First-principles data

single Ag adatom on a free-standing h-BN monolayer containing a divacancy; HSE06+rVV10 on r2SCAN+rVV10 geometries (remark: not checked against measurements; leaving the opening costs more); barrier to pass through the sheet from where it lands: 0.09 eV
single Mg adatom on a free-standing pristine 1H-NbS2 monolayer; RPBE on rev-vdW-DF2 geometries (remark: not checked against measurements); barrier to pass through the sheet from where it lands: 3.81 eV